PET-OMat-S (machine-learned potential) gives TaZr<sub>3</sub>C<sub>2</sub>N<sub>2</sub> (R-3m) (+1.5% isotropic strain within the (0001) plane) (remark: without LO-TO splitting) a highest Γ-point phonon frequency of 624 cm-1.